PW91 run on CoF2 in P42/mnm, No. 136, neutral Vac_Co, under -1.6% of biaxial strain in the (001) plane, 24-atom cell finished: net μ_spin per cell = 23 μ_B, maximum local spin moment = 2.939 μ_B
DFT (PBEsol) run on ordered Sc0.5Ga0.5N in R-3m, No. 166, Cd_Sc, 1 in 7 finished: net μ_spin per cell = 0.919 μ_B, maximum local spin moment = 0.084 μ_B
DFT (PBE) run on ordered AlP0.2As0.8 in R3m, No. 160, neutral P_i, 30-atom cell (remark: doubtful) finished: net μ_spin per cell = 0.421 μ_B, maximum local spin moment = 0.050 μ_B
LDA (VWN) run on MoRu4 in P-6m2, Co substituting for Ru (site 3 of 5), 12.5% Co (remark: doubtful) finished: net μ_spin per cell = 1.039 μ_B
r2SCAN+D4 run on demicheleite-(I) (BiIS), Se_I, 1 in 8 finished: net μ_spin per cell = 1 μ_B, maximum local spin moment = 0.485 μ_B
r2SCAN meta-GGA run on cubic AlN in F-43m, No. 216, neutral Vac_N, 32-atom cell finished: net μ_spin per cell = 0.951 μ_B, maximum local spin moment = 0.027 μ_B
DFT-LDA run on ordered Hf0.5Zr0.5O2 in Pban, No. 50, In_Hf, 1 in 4 (remark: doubtful) finished: net μ_spin per cell = 0.364 μ_B, maximum local spin moment = 0.028 μ_B
r2SCAN meta-GGA run on AuCrO2 in R-3m, No. 166, neutral Cr_Au, 28-atom cell finished: net μ_spin per cell = 26 μ_B, maximum local spin moment = 3.982 μ_B
revPBE run on InGa3Al2N6 in P-4m2, Hg substituting for In, 1 in 4 (remark: doubtful) finished: net μ_spin per cell = 0.000 μ_B, maximum local spin moment = 0.000 μ_B
r2SCANh run on CuGeLa3Se7 in P63, No. 173, neutral Cu_Se (site 1 of 3), 24-atom cell finished: net μ_spin per cell = 1 μ_B, maximum local spin moment = 0.093 μ_B
DFT (PBEsol) run on Al2GaInO6 in R3, No. 146, neutral Vac_Ga, 40-atom cell finished: net μ_spin per cell = 3 μ_B, maximum local spin moment = 0.364 μ_B
r2SCAN meta-GGA run on quartz (O2Si) in P3221, No. 154, Sb_Si, 1 in 9 finished: net μ_spin per cell = 1 μ_B, maximum local spin moment = 0.235 μ_B
PBE+D3(BJ) run on ordered In0.25Ga0.75S in P3m1, No. 156, Zn_Ga (site 2 of 3), 1 in 12 (remark: doubtful: the moment doesn't fit the electron count, so bands are partly filled on this k-mesh) finished: net μ_spin per cell = 0.561 μ_B, maximum local spin moment = 0.042 μ_B
DFT (PBEsol) run on Sc2BiFeO6 in R3, Pb substituting for Fe, 1 in 4 finished: net μ_spin per cell = 14 μ_B, maximum local spin moment = 3.839 μ_B
PBE+D3(BJ) run on S2Se4Sn3 in P3m1, No. 156, Sb_Sn (site 3 of 3), 1 in 12 (remark: doubtful: the moment doesn't fit the electron count, so bands are partly filled on this k-mesh) finished: net μ_spin per cell = 0.555 μ_B, maximum local spin moment = 0.055 μ_B
revPBE run on AlO4Ta in I41md, No. 109, Si_Al, 1 in 6 (remark: doubtful) finished: net μ_spin per cell = 0.111 μ_B, maximum local spin moment = 0.067 μ_B
r2SCAN meta-GGA run on BN in P-6m2, No. 187, neutral Vac_N (site 2 of 2), 36-atom cell finished: net μ_spin per cell = 1 μ_B, maximum local spin moment = 0.106 μ_B
r2SCAN meta-GGA run on InGa3Al2P6 in P-4m2, neutral Al-on-P antisite (site 1 of 3), 24-atom cell (remark: doubtful: the moment doesn't fit the electron count, so bands are partly filled on this k-mesh) finished: net μ_spin per cell = 0.986 μ_B, maximum local spin moment = 0.097 μ_B
PBE+D3 run on Suzuki-type Cl8Li6Mg in Fm-3m, No. 225, neutral Vac_Cl (6-fold site), 30-atom cell finished: net μ_spin per cell = 1.001 μ_B, maximum local spin moment = 0.018 μ_B
DFT (PBE) run on AsSe3Tl3 in R3m, No. 160, Ti_Tl, 1 in 12 (remark: doubtful: the moment doesn't fit the electron count, so bands are partly filled on this k-mesh) finished: net μ_spin per cell = 0.750 μ_B, maximum local spin moment = 0.288 μ_B
DFT (PBE) run on MgO in I4/mmm, No. 139, N_O, under -1.2% of biaxial strain in the (001) plane, 1 in 16 finished: net μ_spin per cell = 1 μ_B, maximum local spin moment = 0.463 μ_B
PBE+D3(BJ) run on Hf2Zr2S3Se5 in P3m1, Cl substituting for Se (site 5 of 5), 6.67% Cl (remark: doubtful: the moment doesn't fit the electron count, so bands are partly filled on this k-mesh) finished: net μ_spin per cell = 0.536 μ_B, maximum local spin moment = 0.097 μ_B
DFT (PBEsol) run on ordered Mg0.75Zn0.25O in Cmmm, No. 65, neutral Vac_Zn, 32-atom cell finished: net μ_spin per cell = 2 μ_B, maximum local spin moment = 0.186 μ_B
optB88-vdW run on ordered GaSe0.5S0.5 in P-6m2, No. 187, Br_Se, 1 in 8 (remark: doubtful: the moment doesn't fit the electron count, so bands are partly filled on this k-mesh) finished: net μ_spin per cell = 0.556 μ_B, maximum local spin moment = 0.096 μ_B